KPHSe3 [C2/m, #12] / r²SCAN+rVV10 shifted to the HSE06 gap / static refractive index n(0) 2.36 / ε_∞ 5.59 / n(589 nm) 2.57 / long-wavelength refractive-index anisotropy 0.124 / Δn at 589 nm 0.149 / energy at which direct absorption first reaches 1 per micrometre 2.41 eV
SrVN2 [P21/c] / r²SCAN shifted to the HSE06 gap / static refractive index n(0) 3.10 / ε_∞ 9.63 / n(589 nm) 2.85 / long-wavelength refractive-index anisotropy 0.794 / Δn at 589 nm 2.096 / energy at which direct absorption first reaches 1 per micrometre 1.48 eV
Cu3Fe4(PO4)6 [P-1, #2] / r²SCAN+U shifted to the HSE06 gap / static refractive index n(0) 1.81 / ε_∞ 3.26 / n(589 nm) 1.84 / long-wavelength refractive-index anisotropy 0.084 / Δn at 589 nm 0.098 / Abbe's number 29
PbWF5 [C2/c] / r²SCAN+U shifted to the HSE06 gap / static refractive index n(0) 1.68 / ε_∞ 2.82 / n(589 nm) 1.71 / long-wavelength refractive-index anisotropy 0.028 / Δn at 589 nm 0.033 / energy at which direct absorption first reaches 1 per micrometre 3.32 eV